crystal	symmetry	method	calculated minimum direct energy gap [eV]
lithium cesium chromate (CsLiCrO$_{4}$)	No. 216	hybrid DFT (HSE06)	4.45